DFT results

Formula  Space group  Case  Method  Remark  300 K Seebeck coefficient when doped to 1e+18 carriers per cubic centimeter [uV/K]  300 K Seebeck coefficient when doped to 1e+19 carriers per cubic centimeter [uV/K]  300 K Seebeck coefficient when doped to 1e+20 carriers per cubic centimeter [uV/K]  300 K Seebeck coefficient when doped to 1e+21 carriers per cubic centimeter [uV/K]
ordered Sn<sub>0.5</sub>Si<sub>0.5</sub>Se<sub>2</sub>  #112  holes  r²SCAN with spin–orbit coupling  The undoped crystal's own electrons and holes change the coefficient by 10 μV/K or more up to 10¹⁸ per cm³ at 600 K and up to 10¹⁹ at 900 K, and the second set's often at heavier doping and lower temperature too. Those values, of which some even have their sign reversed, hang on the gap, and on giving electrons and holes the same relaxation time. r2SCAN usually makes a gap too narrow. HSE06 gives these bands a gap of 1.21 eV  681  483  289  113